First-principles data

## orthorhombic Ge1 La3 S2 [Immm], (001) surface, 6.3-Å-thick slab
DFT-LDA results
remark: doubtful: it includes the strain energy of another functional's geometry
surface energy: 1.1 J/m2

## orthorhombic S1 Te4 Zn5 [Imm2], (100) surface, 8.4-Å-thick slab
r2SCAN meta-GGA results
surface energy: 0.3 J/m2

## tetragonal Br2 Cl4 Cs2 Sn1 [I4/mmm], (100) surface, 3.8-Å-thick slab
r2SCAN meta-GGA results
surface energy: 0.1 J/m2

## Co3In2O8 [C2/m], (110) surface, 14.8 Å film
PET-OMat-S (machine-learned potential) results
surface energy: 1.0 J/m2

## orthorhombic Ba1 Co1 Si2 [Pmmn], (100) surface, 5.8-Å-thick slab
DFT-LDA results
remark: doubtful: it includes the strain energy of another functional's geometry
surface energy: 1.4 J/m2

## tetragonal Cu2 Mg1 Se4 Si1 [I-42m], (100) surface, 14.2-Å-thick slab
PET-OMat-S (machine-learned potential) results
surface energy: 0.7 J/m2

## Mo6Ni7 [R-3m], (10-11) surface, 12.1 Å film
HSEsol results
remark: doubtful: it includes the strain energy of another functional's geometry
surface energy: 3.1 J/m2

## cubic Al1 Mo1 [Fd-3m], (001) surface, 6.2-Å-thick slab
r2SCAN+SOC results
remark: doubtful: it includes the strain energy of another functional's geometry
surface energy: 2.4 J/m2